| Formula | Space group | Case | Method | Result |
|---|---|---|---|---|
| Mo4S3Se5 | P3m1 | - | PBE+D3(BJ) | lattice constant a 3.228 Å; lattice constant c 24.97 Å; density 6.447 g/cm³; mean distance to the nearest neighbour 2.465 Å; shortest distance from Mo to its first shell of neighbours 2.408 Å; longest distance from Mo to its first shell of neighbours 2.527 Å |
| Ni8GeSi7 | Pm | +1.2% uniaxial strain along [001] | DFT-PBE | lattice constant a 5.231 Å; lattice constant b 3.334 Å; lattice constant c 11.44 Å; density 6.149 g/cm³; mean distance to the nearest neighbour 2.298 Å; shortest distance from Ge to its first shell of neighbours 2.351 Å |
| MgHgAsBr | P3m1 | - | DFT-PBE | lattice constant a 4.507 Å; lattice constant c 7.230 Å; density 4.958 g/cm³; mean distance to the nearest neighbour 2.592 Å |
| NaLaZr2O6 | Imm2 | - | DFT (r2SCAN) | lattice constant a 5.809 Å; lattice constant b 8.096 Å; lattice constant c 5.752 Å; density 5.406 g/cm³; mean distance to the nearest neighbour 2.149 Å |
| NbReS4 | P-6m2 | at 1.5 gigapascals | rev-vdW-DF2 | lattice constant a 3.259 Å; lattice constant c 11.61 Å; density 6.335 g/cm³; mean distance to the nearest neighbour 2.431 Å; shortest distance from S to its first shell of neighbours 2.401 Å; longest distance from S to its first shell of neighbours 2.460 Å |
| CoNi2Si6 | Immm | -1.5% biaxial strain in the (001) plane | DFT (LDA) | lattice constant a 3.704 Å; lattice constant b 5.242 Å; lattice constant c 11.39 Å; density 5.178 g/cm³; mean distance to the nearest neighbour 2.277 Å; shortest distance from Co to its first shell of neighbours 2.270 Å |
| TaW4 | C2/m | +2.4% biaxial strain in the (001) plane | DFT-PBEsol | lattice constant a 13.40 Å; lattice constant b 4.593 Å; lattice constant c 2.703 Å; density 18.49 g/cm³; mean distance to the nearest neighbour 2.703 Å; shortest distance from Ta to its first shell of neighbours 2.703 Å |
| Li8HfO6 | R-3 | at 3 gigapascals | DFT-PBEsol | lattice constant a 5.391 Å; lattice constant c 15.22 Å; density 4.292 g/cm³; mean distance to the nearest neighbour 1.905 Å; shortest distance from Li to its first shell of neighbours 1.853 Å; longest distance from Li to its first shell of neighbours 2.587 Å |